First-principles data

crystal & symmetry & experimental value & functional & average electron effective mass [m_0] \\
\hline
Be2CdF8Rb & C2/m & - & r²SCAN & 25.00 \\
C14H10CdN6S2 & P-1 & - & r2SCAN+rVV10 & 2.90 \\
F6H8N2Re & P-3m1 & - & r2SCAN+rVV10 & 32.00 \\
wurtzite cadmium sulfide & P6_3mc & electron mass = 0.2 m_e (300 K) & r2SCAN+rVV10 & 0.17 \\
IrRbTe2 & R-3m & - & r2SCAN+rVV10 & 0.27 \\
Ag2BaSe3SiTe & Cm & - & r2SCAN+rVV10 & 0.19 \\
P2PtRb2 & Cmcm & - & r2SCAN+rVV10 & 0.97 \\
Cl6Rb3Ti & P-1 & - & r2SCAN+U+rVV10 & 9.00 \\
C15H17N5O & P-1 & - & r2SCAN+rVV10 & 5.70 \\
Na3Np2Se6Y & C2/m & - & r2SCAN+rVV10 & 0.45 \\
GaNbO5Pb & C2/c & - & r²SCAN & 1.50 \\
C14H15NO5S & Cc & - & r2SCAN+rVV10 & 20.00 \\